Within PBEsol, Ga2Al2N3As (#156) (at 5 GPa) is found to have a lowest optical phonon at the zone centre (negative if imaginary) of 35.06 cm⁻¹.